Calculated properties

DFT (r2SCAN) run on orthorhombic Bi1 Ca1 Rh1(1 0 0) surface in Pnma, No. 62, 14.6 Å film finished: γ_surf = 0.79 J/m^2
DFT (PBEsol) run on tetragonal Ca1 La4 N4(0 0 1) surface in I4/m, No. 87, 5.3 Å film finished: γ_surf = 0.41 J/m^2